DFT results

crystal & symmetry & case & functional & remark & result \\
\hline
CaZnSn & Pnma & (001) surface, 11.9 Å film & HSEsol & - & electronic density of states near the Fermi level (within about 0.2 eV) 0.189 states/eV per atom \\
ZrGe2O6 & P-31m & - & SevenNet-0 (machine-learned potential) & - & volume per atom 10.8 Å3/atom \\
CsHF & C2/m & - & M06-SX & - & calculated widest DOS gap near the Fermi level EF 7.458 eV; calculated electronic gap between occupied and empty levels 7.458 eV \\
La4Ir3Cu & Pmm2 & neutral Cu_Ir center (site 2 of 3), 32-atom cell, from the pure elements & r²SCAN+SOC & doubtful: it includes the strain energy of another functional's geometry & defect formation enthalpy ΔHf 0.71 eV \\
TaMnPt2 & P4/mmm & neutral Ta vacancy, 32-atom cell, from the pure elements & PBEsol & - & defect formation enthalpy ΔHf 2.27 eV \\
Ag14InSn & P4/mmm & neutral V_Ag center (site 5 of 5), 32-atom cell, from the pure elements & r2SCAN & - & defect formation enthalpy ΔHf 0.62 eV \\
La3Ni4Ga2 & C2/m & - & r2SCAN & doubtful: it includes the strain energy of another functional's geometry & ΔEf -0.50 eV per atom \\
Cd5STe4 & Cm & neutral Cu interstitial, 30-atom cell, from the pure elements & LDA & doubtful: it includes the strain energy of another functional's geometry & defect formation enthalpy ΔHf 1.62 eV \\
Sr2PdNi3As4 & P-4m2 & neutral V_Ni center (4-fold site), 30-atom cell, from the pure elements & PBEsol & - & defect formation enthalpy ΔHf 0.46 eV \\
W4Se5Te3 & Cm & - & LDA & - & calculated widest DOS gap near the Fermi level EF 0.846 eV; calculated electronic gap between occupied and empty levels 0.846 eV \\
Cr9Li2Si16 & P1 & close pair & r2SCAN & - & minimum distance between the two lithium atoms 2.369 angstrom \\
MgZn4S4Te & R3m & (11-20) surface, 3.9 Å film & OFR2 & doubtful: it includes the strain energy of another functional's geometry & surface energy γ 0.36 J m-2 \\